Computed values

Calculations on a neutral Rh self-interstitial in trigonal Y3IrRhPtZn3 [#143] (periodic cell with 27 atoms) with DFT (r2SCAN) yield a maximum host-atom displacement Δr_max of 0.595 Å.

With DFT (PBEsol), we obtain for a (11-20) surface slab of Ca2Mg2Cu (approximately 8 Å thick, indexed in the unit cell of the ordered structure) a calculated band gap of 0.0 eV.

Calculations on the (110) surface of IrNi3 [P4/mmm] (9.2 Å film) with DFT (LDA) yield a calculated band gap of 0.0 eV.

Calculations on rhombohedral TaWS2Se2 [#160] with r2SCAN+D3(BJ) yield a heat of formation of -0.9 eV per atom.

With v2-sregTM, we obtain for CrSi2-type VGe2 a D(E) averaged from about 0.4 eV below to about 0.4 eV above EF of 0.515 states/eV per atom.

Calculations on Nb4VRu [P4/mmm] with hybrid DFT (HSE06) yield a D(E) averaged from about 0.4 eV below to about 0.4 eV above EF of 0.713 states/eV per atom.

Calculations on L12 AgCu3(111) surface (film thickness 8.6 Å) with DFT (r2SCAN) yield an average nearest-neighbor distance of 2.569 Å, a separation of the film's two opposite outermost atomic planes of 6.673 Å and a minimum distance between any two atoms of 2.548 Å.

Calculations on triclinic Y6PbGe3Si4 [#1] with PET-OMAD-S (machine-learned potential) yield a bulk modulus B0 of 80 GPa.

With DFT (PBEsol), we obtain for cubic CaLaCuGa [#216] (remark: without LO-TO splitting) a maximum zone-center phonon frequency (no LO-TO splitting) of 179 cm-1.

With r2SCAN+D3(BJ), we obtain for a two-dimensional crystal of monoclinic VSn2S2Se4 [#8] (1L) a magnetic moment per atom of 0.1 Bohr magnetons per atom.

Calculations on rhombohedral HfZrIr3W [#160] with DFT (PBEsol) (remark: doubtful: the cell and its end members may not have kept one structure) yield an alloy formation enthalpy from the F-43m parent compounds HfZrW4 and HfZrIr4 of -102.2 meV per atom.

With DFT (PBEsol), we obtain for monoclinic Bi3TeSe3(010) surface [#11] (film thickness 10.1 Å) a surface energy of 0.3 J m⁻².

Calculations on HfZr2Ti2N5 [Immm] with DFT (PBEsol) yield a V/N of 11 A^3/atom.

Calculations on the (110) surface of Rb2IrO2F4 [C2/m] (10.3 Å film) with hybrid DFT (HSE06) yield a magnetic moment per atom of 0.1 Bohr magnetons per atom.

Calculations on substitutional In on the Al site in tetragonal La3Al2O7 [#139] (1/8 substitution) with DFT (PBEsol) yield a D(E) averaged from about 0.4 eV below to about 0.4 eV above EF of 0.174 states/eV per atom.

With DFT (r2SCAN), we obtain for tetragonal Ti3FeRh2(110) surface [#123] (film thickness 8.2 Å) a surface energy of 2.2 J m⁻².

With hybrid DFT (HSE06), we obtain for Cd substituting for Ti (7-fold site) in Ti5Se4 [I4/m] (1 in 15) (remark: doubtful: it includes the strain energy of another functional's geometry) a ΔE_sub of 2.6 eV.

Calculations on substitutional Ca on the Ba site in rhombohedral Ba2PdCuAl6 [#166] (1/8 substitution) with GAM yield a D(E) averaged from about 0.4 eV below to about 0.4 eV above EF of 0.321 states/eV per atom.

With EV93, we obtain for the (010) surface of Sc2GaAlN4 [C2/m] (4.6 Å film) an E_vac − E_CBM of 2.5 eV.

Calculations on a neutral Si vacancy in orthorhombic PtPdSi [#62] (periodic cell with 24 atoms) with hybrid DFT (HSE06) yield a D(E) averaged from about 0.4 eV below to about 0.4 eV above EF of 0.247 states/eV per atom.

Calculations on neutral antisite Cu on the Co sublattice in monoclinic CoCuAl [#11] (24-atom cell, μi = μi(pure element)) with DFT (PBEsol) yield a defect formation enthalpy ΔHf of -0.1 eV.

Calculations on substitutional Pb on the Ga site in orthorhombic ScIrGa [#62] (1/8 substitution) with DFT (PBEsol) yield a ΔE_sub of 1.6 eV.

Calculations on the (110) surface of MgNbCo2 [Fm-3m] (8.4 Å film) with DFT (LDA) (remark: doubtful: it includes the strain energy of another functional's geometry) yield a surface energy of 2.2 J m⁻².

With DFT (PBEsol), we obtain for orthorhombic Ba2CdAsP [#46] (remark: doubtful) a mh* (harmonic average over directions) of 0.456 m_0.

Calculations on rhombohedral PbSnO3(11-20) surface [#167] (film thickness 5.8 Å) with hybrid DFT (HSE06) yield an ionisation energy of 5.9 eV.

Calculations on monoclinic ordered Hf0.25Zr1.75O [#8] with DFT (PBEsol) yield a V/N of 15 A^3/atom.

Calculations on monoclinic Na2LiCa6N3Se3 [#12] with PET-OMAD-S (machine-learned potential) yield a V/N of 19 A^3/atom.

Calculations on hexagonal CoNiGe(10-10) surface [#189] (film thickness 17.1 Å) with r2SCAN+rVV10 (remark: doubtful: it includes the strain energy of another functional's geometry) yield a surface energy of 1.6 J m⁻².

With DFT (r2SCAN), we obtain for substitutional Al on the Zn site (site 1 of 2) in monoclinic SrAg6Zn6 [#12] (1/12 substitution) a ΔE_sub of -0.1 eV.

Calculations on a neutral Sn self-interstitial in cubic K2TaSnO6 [#225] (periodic cell with 30 atoms) with DFT (PBEsol) yield a maximum host-atom displacement Δr_max of 1.170 Å.

Calculations on substitutional Hg on the In site (4-fold site) in monoclinic ordered In1.5Al0.5Se3 [#8] (1/12 substitution) with PBEsol+D3(BJ) (remark: doubtful: the moment doesn't fit the electron count, so bands are partly filled on this k-mesh) yield a calculated largest spacing between adjacent energy levels near the Fermi level of 0.497 eV and a calculated energy separation between the highest filled and lowest empty states of 0.000 eV.

Calculations on monoclinic AgGeSiP3(010) surface [#8] (film thickness 7.5 Å) with MS-B86bl yield an E_vac − E_CBM of 4.9 eV.